Simulation summary

Task: estimate the BLYP+D3(BJ) result for Sr2Ca2SiGeO8 (C2, monoclinic).
Answer: energy of mixing from Sr4SiGeO8 and Ca4SiGeO8 in the F222 structure -3.188 meV/atom